Computed values

According to PBEsol+D3, the (11$\bar{2}$0) face of Zn$_3$MgS$_2$Se$_2$ (space group P3m1) (10.0 Å thick film) has an E$_{vac}$ − E$_{VBM}$ of 5.8 eV.
At the optB88-vdW level, the (010) face of In$_3$GaN$_4$ (indium gallium nitride) (space group Cm) (6.9 Å thick film) shows an E$_{vac}$ − E$_{VBM}$ of 5.5 eV.
According to PBE, the (010) surface of BaSeO3 (space group P21/m) (11.3 Å film) has an E$_{vac}$ − E$_{VBM}$ of 6.1 eV.
According to WC, the (010) surface of Ge2STe (space group Cm) (6.0 Å film) has an E$_{vac}$ − E$_{VBM}$ of 5.0 eV.